DFT results

According to r²SCAN, Pt2 Sr1 Zn2 (I4/mmm) has a phonon-limited resistivity at 300 K along the best direction in r2SCAN of 11.67 μΩ cm, a ratio of the highest to the lowest resistivity by direction in r2SCAN of 1.07, a phonon-limited resistivity at 77 K by Ziman's formula in r2SCAN of 2.46 μΩ cm, a rise of the phonon-limited resistivity with temperature at 300 K in r2SCAN of 0.347 % per K, a Drude lifetime of the electrons at 300 K of 16.3 fs and a plasma energy in r2SCAN of 4.97 eV. At the r²SCAN level, Hg1 Li2 Mg1 (Fm-3m) shows a phonon-limited resistivity at 300 K along the best direction in r2SCAN of 10.42 μΩ cm, a ratio of the highest to the lowest resistivity by direction in r2SCAN of 1, a phonon-limited resistivity at 77 K by Ziman's formula of 1.92 μΩ cm, a rise of the phonon-limited resistivity with temperature at 300 K in r2SCAN of 0.36 % per K, a Drude lifetime of the electrons at 300 K in r2SCAN of 8.5 fs and a plasma energy in r2SCAN of 7.41 eV. According to r²SCAN, Rh3 W1 (P63/mmc) has a phonon-limited resistivity at 300 K along the best direction in r2SCAN of 18.99 μΩ cm, a ratio of the highest to the lowest resistivity by direction in r2SCAN of 1.22, a phonon-limited resistivity at 77 K by Ziman's formula in r2SCAN of 2.75 μΩ cm, a rise of the phonon-limited resistivity with temperature at 300 K in r2SCAN of 0.372 % per K, a Drude lifetime of the electrons at 300 K in r2SCAN of 11.1 fs and a plasma energy in r2SCAN of 4.53 eV. At the r²SCAN level, TiSiTe (P4/nmm) shows a phonon-limited resistivity at 300 K along the best direction in r2SCAN of 12.03 μΩ cm, a ratio of the highest to the lowest resistivity by direction in r2SCAN of 15.69, a phonon-limited resistivity at 77 K by Ziman's formula in r2SCAN of 1.76 μΩ cm, a rise of the phonon-limited resistivity with temperature at 300 K in r2SCAN of 0.406 % per K, a Drude lifetime of the electrons at 300 K in r2SCAN of 25.9 fs and a plasma energy in r2SCAN of 3.29 eV. At the r²SCAN level, Li3Cu2P2 (R-3m) shows a phonon-limited resistivity at 300 K along the best direction in r2SCAN of 7.29 μΩ cm, a ratio of the highest to the lowest resistivity by direction in r2SCAN of 63.21, a phonon-limited resistivity at 77 K by Ziman's formula in r2SCAN of 1.26 μΩ cm, a rise of the phonon-limited resistivity with temperature at 300 K in r2SCAN of 0.40 % per K, a Drude lifetime of the electrons at 300 K in r2SCAN of 23.0 fs and a plasma energy in r2SCAN of 4.43 eV. According to r²SCAN, Al3 Ir1 (P63/mmc) has a phonon-limited resistivity at 300 K along the best direction in r2SCAN of 23.77 μΩ cm. According to r²SCAN, TiAl3-type NbGa3 has a phonon-limited resistivity at 300 K along the best direction in r2SCAN of 23.62 μΩ cm, a ratio of the highest to the lowest resistivity by direction in r2SCAN of 1.03, a phonon-limited resistivity at 77 K by Ziman's formula of 2.97 μΩ cm, a rise of the phonon-limited resistivity with temperature at 300 K in r2SCAN of 0.38 % per K, a Drude lifetime of the electrons at 300 K in r2SCAN of 45.0 fs and a plasma energy in r2SCAN of 2.14 eV. According to r²SCAN, ZrNiPd2 (P4/mmm) has a phonon-limited resistivity at 300 K along the best direction in r2SCAN of 15.53 μΩ cm, a ratio of the highest to the lowest resistivity by direction in r2SCAN of 1.72, a phonon-limited resistivity at 77 K by Ziman's formula in r2SCAN of 3.56 μΩ cm, a rise of the phonon-limited resistivity with temperature at 300 K in r2SCAN of 0.357 % per K, a Drude lifetime of the electrons at 300 K in r2SCAN of 35.4 fs and a plasma energy in r2SCAN of 2.53 eV.